* clean W(110) vs. SiOCH modelled as methylated a-SiO2 with 2.8 Si-CH3/nm² and 1.4 OH/nm², initial uptake of tetrakis(dimethylamido)hafnium after the inhibitor acetylacetone (enol) (100 Pa; a full layer wherever it stays), at 10 Pa precursor: transition-state theory on r²SCAN+rVV10 (no better than guessing on published processes) (remark: this method missed its lab check on sticking probabilities; first steps on ideal surfaces, not a film's selectivity; one patch of a glass that a learned potential made; the slab may have a lower form; this approach missed its lab check on selectivity; uptake on SiOCH may be too high; uptake on W(110) may be too high) log10 of the uptake rate on W(110) over that on SiOCH (150 °C) -21.4, log10 of the uptake rate on W(110) over that on SiOCH (250 °C) -19.3, log10 of the uptake rate on W(110) over that on SiOCH (350 °C) -17.9